Simulation summary

| Formula | System | Method | Remark | Result |
|---|---|---|---|---|
| amorphous SiO2 with 4.1 OH per nm² | reaction RuCpEt(CO)2 → Ru(C5H5)Et(CO)* + CO (RuCpEt(CO)2 = dicarbonyl(cyclopentadienyl)(ethyl)ruthenium) at a full inhibitor layer of bis(dimethylamino)dimethylsilane (bound by SiMe2(NMe2)2 + H* → SiC4H12N* + C2H7N; 2.1 per nm²), 1.45 nm² cell, gas at 10 Pa | transition-state theory on r2SCAN+rVV10 | not checked against measurements; from a constrained structure, not a true saddle; one patch of a glass that a learned potential made; the slab has a lower form; with estimated vibrations | log10 of the net rate per site in s⁻¹, ignoring competing reactions (150 °C) -25.8; log10 of the net rate per site in s⁻¹, ignoring competing reactions (250 °C) -21.1; log10 of the net rate per site in s⁻¹, ignoring competing reactions (350 °C) -17.8 |
| HfO2(-111) (monoclinic, hydroxylated, terminal OH 2.3/nm², bridging OH 2.3/nm²) | reaction O-[C3H9Si]* + HfCl4 → O-HfCl3* + [C3H9Si]Cl at a full inhibitor layer of (dimethylamino)trimethylsilane (bound by SiMe3(NMe2) + H* → SiC3H9* + C2H7N; 3.1 per nm²), supercell area of 1.31 nm² | r2SCAN+rVV10 | - | Bader charge of the reacting O atom at the transition state -1.48 e; Bader charge of the reacting Si atom at the transition state 3.08 e; Bader charge of the reacting Hf atom at the transition state 2.41 e; Bader charge of the reacting Cl atom at the transition state -0.61 e |
| Cu (111), bare | reaction Ir(MeCp)(chd) → Ir(MeCp)* + chd* (Ir(MeCp)(chd) = (1,3-cyclohexadiene)(methylcyclopentadienyl)iridium), supercell area 0.88 nm², p_gas = 10 Pa | transition-state theory on r2SCAN+rVV10 | this method missed its lab check on sticking probabilities; with estimated vibrations | log10 of the prefactor of the reaction from the adsorbed state in s⁻¹ (250 °C) 12.8; log10 of the rate constant of the reaction from the adsorbed state in s⁻¹ (250 °C) 3.4 |
| bare Ru(0001) | reaction Ru(tmm)(CO)3 → C7H5O3Ru* + H* (by C-H scission; Ru(tmm)(CO)3 = tricarbonyl(trimethylenemethane)ruthenium) at a full inhibitor layer of imidazole (bound by imidazole → C3H3N2* + ½ H2; 4.4 per nm²), less one molecule per cell,, 1.57 nm² cell, gas at 10 Pa | transition-state theory on r2SCAN+rVV10 | not checked against measurements; assumes that the H is carried off; the top may be a constrained point on the way into the layer; with estimated vibrations | log10 of the net rate per site in s⁻¹, ignoring competing reactions (150 °C) 1.1; log10 of the net rate per site in s⁻¹, ignoring competing reactions (250 °C) 0.7; log10 of the net rate per site in s⁻¹, ignoring competing reactions (350 °C) 0.4 |
| clean (100) surface of TiN | reaction Ru(EtCp)(NC4H4) → Ru(EtCp)* + NC4H4* (Ru(EtCp)(NC4H4) = (ethylcyclopentadienyl)(pyrrolyl)ruthenium), supercell area of 1.16 nm² | RPBE//r2SCAN+rVV10 | not checked against measurements | reaction energy (from the separated reactants to the adsorbed products, with the surface annealed) -0.19 eV |
| W (110), bare | reaction MoOCl4 → MoOCl3* + Cl* at a full inhibitor layer of aniline (bound by aniline → C6H6N* + ½ H2; 2.7 per nm²), supercell area of 1.48 nm² | r2SCAN+rVV10 | not checked against measurements | transition-state energy (relative to the separated reactants) -0.70 eV; activation barrier (from the adsorbed state) 2.80 eV; reaction energy (from the separated reactants to the adsorbed products) -3.91 eV |